Computed values

Formula  Case  Theory  Remark  Adsorption energy (negative if bound) [eV]
Ti(OMe)4 adsorbed on Si(100)-(2×1), with one H on each dimer atom  molecularly adsorbed at 0.85 per nm²  HSE06-D3//r2SCAN+rVV10  not checked against measurements; counts from the monomer, though the vapour can be largely dimers  -0.64